DFT results

compound & system & method & remark & result \\
\hline
In/Ta co-substituted rutile TiO$_{2}$ (2 In and 2 Ta per 8 f.u., each replacing one Ti) & lowest arrangement found, stress-free, space group Ima2 & HSE06 on r2SCAN+rVV10 geometries & not checked against measurements & calculated band-gap energy 3.86 eV \\
nitrogen incorporated in place of oxygen in an amorphous oxide of In, Ga and Zn in the atomic ratio 3:1:2 & first coordination shell of the O site before defect formation: Ga 1.88 Å, Zn 2.01 Å, In 2.10 Å, In 2.16 Å & HISS & a learned potential made the glass; not checked against measurements, and a related check on crystals missed; a single hole may be bound too weakly; one site in one model; may include the glass's own relaxation & defect correlation energy U_eff -1.58 eV \\